Ag₃AuIn₂Ga₂Te₈ (space group P4̄, no. 81), temperature: 900, bands: hse06 | Boltzmann transport at a constant relaxation time (r2SCAN's bands fitted to HSE06's, with spin-orbit coupling) | undoped Seebeck coefficient at 900 K: -270 μV/K
Ba3Al2Sb4 (space group Pnma), temperature: 900 | a constant relaxation time in r2SCAN with spin-orbit coupling | undoped Seebeck coefficient at 900 K: 225 μV/K